DFT-PBEsol gives Se1 Sn1 Te1 in C2/m a lattice constant a of 13.29 Å, a unit-cell parameter b of 4.007 Å, a c lattice constant of 7.069 Å, a ρ_calc of 6.580 g cm⁻³, an average nearest-neighbour interatomic distance of 2.804 Å and an interaxial angle β in the conventional cell of 119.3 deg.
DFT-r2SCAN gives substitutional Sb on the Si site (SbSi) (site 4 of 5) in C8 Si5 Ta3 in Pm (site fraction 1/10) a lattice constant a of 5.607 Å, a unit-cell parameter b of 3.172 Å, a c lattice constant of 10.89 Å, an average of the 4 shortest interatomic distances from the doping site of 2.327 Å and a relative variation of the volume per atom of 2.201 %.
DFT-r2SCAN gives substitutional Nb on the La site (NbLa) in T′-phase lanthanum copper oxide (site fraction 1/10) a lattice constant a of 4.000 Å, a c lattice constant of 12.43 Å, an average of the 4 shortest interatomic distances from the doping site of 1.947 Å and a relative variation of the volume per atom of -1.177 %.
DFT-HSE06 predicts that BeZnTe2 in I-42d has a lattice constant a of 5.905 Å, a c lattice constant of 11.67 Å, a ρ_calc of 5.380 g cm⁻³, an average nearest-neighbour interatomic distance of 2.501 Å and a minimum distance between any two atoms of 2.451 Å.
DFT-PBEsol predicts that substitutional Fe on the Pd site (FePd) (next to 4 Mn and 8 Pt) in intermetallic MnPt4Pd3 in C2/m (site fraction 1/12) has a lattice constant a of 5.487 Å, a unit-cell parameter b of 5.487 Å, a c lattice constant of 8.172 Å, an average of the 12 shortest interatomic distances from the doping site of 2.689 Å and a relative variation of the volume per atom of -0.514 %.
DFT-r2SCAN gives Sr substituting for Na (site 1 of 2) in Na2MnSiO4 in Pc (1 in 8) a lattice constant a of 5.380 Å, a unit-cell parameter b of 5.694 Å, a c lattice constant of 8.827 Å, an average of the 4 shortest interatomic distances from the doping site of 2.459 Å and a relative variation of the volume per atom of 3.566 %.
DFT-r2SCAN predicts that Hg3Zn5S7Se in P3m1 has a lattice constant a of 3.950 Å and a c lattice constant of 26.32 Å.
r²SCAN+D3(BJ) gives substitutional Mo on the Ga site (MoGa) in β-gallium(II) selenide in P6_3/mmc (site fraction 1/16) a lattice constant a of 3.762 Å, a c lattice constant of 16.05 Å, an average of the 4 shortest interatomic distances from the doping site of 2.452 Å and a relative variation of the volume per atom of 0.002 %.
DFT-r2SCAN gives substitutional Cl on the S site (ClS) (next to 4 Zn) in Hg1 S2 Se1 Zn2 in R3m (site fraction 1/8) a lattice constant a of 3.986 Å, a c lattice constant of 30.36 Å, an average of the 4 shortest interatomic distances from the doping site of 2.636 Å and a relative variation of the volume per atom of 2.908 %.
DFT-r2SCAN gives Ba4Mg4Bi2SbAsH4 in Pm (remark: doubtful: two programs disagree under PBEsol) a lattice constant a of 9.254 Å.
r²SCAN+D3(BJ) gives substitutional Mg on the Ta site (MgTa) (site 3 of 3) in tantalum(IV) selenide in P-6m2 (site fraction 1/16) a lattice constant a of 3.459 Å, a c lattice constant of 25.70 Å, an average of the 6 shortest interatomic distances from the doping site of 2.669 Å and a relative variation of the volume per atom of 0.693 %.
DFT-r2SCAN gives MgScZr2 in Pmm2 a lattice constant a of 3.244 Å, a unit-cell parameter b of 4.411 Å, a c lattice constant of 6.543 Å, a ρ_calc of 4.465 g cm⁻³, an average nearest-neighbour interatomic distance of 3.122 Å and a minimum distance between any two atoms of 3.095 Å.